## α-cristobalite SiO2(101) with 4.9 single silanols per nm², reaction O-SiMe2(NMe2)* + O → O-SiOMe(NMe2)* + Me (ligand's substitution by a radical; following O-H* + SiMe2(NMe2)2 → O-SiMe2(NMe2)* + HNMe2; the grafted Si is bonded to one O of the surface), 1.63 nm² cell
r2SCAN+rVV10 results
vacuum-aligned highest occupied eigenvalue of the initial slab: -6.13 eV
vacuum-aligned lowest empty level of the slab before the surface reaction: -1.00 eV
energy of the slab's highest occupied state with respect to vacuum after reaction and desorption of any gaseous byproduct: -6.83 eV
E_LUMO of the reacted slab vs. vacuum (any gas-phase product removed): -5.21 eV